DFT results

Within r²SCAN, Mn2Fe in P-62m, No. 189 is found to have an interband ε2 (0.5 eV) of 18, an interband ε2 (0.75 eV) of 8.6, an interband ε2 (1 eV) of 24, an interband ε2 (1.25 eV) of 36, an interband ε2 (1.5 eV) of 30 and an interband ε2 (2 eV) of 23.

Within r²SCAN, CaAg8Zn4 in I4/mmm, No. 139 is found to have an interband ε2 (3 eV) of 3.5 and an interband ε2 (5 eV) of 4.4.

MnNiRh2 in P4/mmm, No. 123 was studied in r²SCAN, where its interband ε2 (3 eV) equals 18 and its interband ε2 (5 eV) equals 5.5.

MgNiRh4In2 in P4/mmm, No. 123 was studied in r²SCAN, where its interband ε2 (0.5 eV) equals 31, its interband ε2 (0.75 eV) equals 38, its interband ε2 (1 eV) equals 44, its interband ε2 (1.25 eV) equals 38, its interband ε2 (1.5 eV) equals 29 and its interband ε2 (2 eV) equals 23.

Zr2As3Se in P4mm was studied in r²SCAN, where its interband ε2 (0.5 eV) equals 7.3, its interband ε2 (0.75 eV) equals 8.3, its interband ε2 (1 eV) equals 11, its interband ε2 (1.25 eV) equals 15, its interband ε2 (1.5 eV) equals 21 and its interband ε2 (2 eV) equals 20.

Within r²SCAN, LaRhGa5 in P4/mmm, No. 123 is found to have an interband ε2 (3 eV) of 13 and an interband ε2 (5 eV) of 8.3.

CaLaPd2Zn2 in P-3m1, No. 164 was studied in r²SCAN, where its interband ε2 (0.5 eV) equals 65, its interband ε2 (0.75 eV) equals 39, its interband ε2 (1 eV) equals 30, its interband ε2 (1.25 eV) equals 25, its interband ε2 (1.5 eV) equals 21 and its interband ε2 (2 eV) equals 11.

UHfN2 in R-3m was studied in r²SCAN, where its interband ε2 (3 eV) equals 7.6 and its interband ε2 (5 eV) equals 5.7.

GdNiO3 in R-3c, No. 167 was studied in r2SCAN+U, where its interband ε2 (3 eV) equals 2.2 and its interband ε2 (5 eV) equals 2.1.

Within r²SCAN, Y2Pd3Pt3 in Pmmm, No. 47 is found to have an interband ε2 (0.5 eV) of 14, an interband ε2 (0.75 eV) of 9.6, an interband ε2 (1 eV) of 7.3, an interband ε2 (1.25 eV) of 9.7, an interband ε2 (1.5 eV) of 15 and an interband ε2 (2 eV) of 21.

BaSrLa2 in P4mm, No. 99 was studied in r²SCAN, where its interband ε2 (3 eV) equals 4.7 and its interband ε2 (5 eV) equals 1.9.

Within r²SCAN, Sr2CuAu3Al4 in P-4m2, No. 115 is found to have an interband ε2 (0.5 eV) of 106, an interband ε2 (0.75 eV) of 54, an interband ε2 (1 eV) of 31, an interband ε2 (1.25 eV) of 26, an interband ε2 (1.5 eV) of 21 and an interband ε2 (2 eV) of 14.